Simulation summary

Formula & Space group & System & Functional & Result \\
\hline
Rb2I2BrCl & P-1 & 2 + 2 superlattice & DFT (r2SCAN) & ⟨ε_∞⟩ 3.161; long-wavelength index of refraction (isotropic average) 1.778 \\
SrLaSi2 & Pmc2_1 & - & MACE-MPA-0 (machine-learned potential) & bulk modulus B_0 53 GPa \\